First-principles data

vacancy of O at the head-to-tail 90° domain wall on (011) in polar orthorhombic (Pca21) HfO2, a twin that exchanges b and c, by the operation (a,c,b), charge 0, defect at (0.25, 0.75, 0.25) of the non-polar parent's cell, O site 3-fold in one domain and 4-fold in the other, one defect per 74 Å² of wall, wall moving with oxygen staying in its cation tetrahedron; HSE06 on r²SCAN+rVV10 geometries (remark: not checked against measurements; the wall slides freely from some places); E_a for domain-wall motion past the defect (overall, easy direction) 0.304 eV; overall activation energy for the domain wall to cross the defect, harder direction 0.560 eV
Mg-for-Hf substitution at the (100)-plane 180° ferroelectric domain wall in o-phase (Pca2_1) Hf₀.₅Zr₀.₅O₂, tetragonal pattern inverted, polar layers in register, layer-ordered cations alternating along c, defect in charge state -2 at (0, 0, 0) (non-polar parent cell), wall coverage 1 per 51 Å², O-crossing path for wall motion through the cation plane; PBEsol on r²SCAN+rVV10 geometries (remark: not checked against measurements; the wall slides freely from some places; uncorrected for its images' field, which can attract the wall); E_a for domain-wall motion past the defect (overall, easy direction) 0.385 eV; overall activation energy for the domain wall to cross the defect, harder direction 0.480 eV